Calculated properties

Compound & System & Functional & a_iso(¹¹B) [MHz] & A_dip(¹¹B) (A∥ = A_iso + 2A_dip) [MHz] & Boron-11 quadrupole coupling constant (QCC) [MHz] & Integrated spin magnetization in the atom's Voronoi volume [electrons] \\
\hline
h-BN & pair made of oxygen incorporated on the nitrogen sublattice and a boron-site vacancy, at the measured lattice, charge 0, spin 1, about C2v symmetry, nucleus: B with 3 N at 1.44 to 1.45 Å, 3.7 Å from the atom with the most spin, mean of 2 alike, the lower in isotropic coupling's size of 2 such & DD-PBE0 on HSE06 geometries & 4.56 & 0.75 & 3.72 & 0.007 \\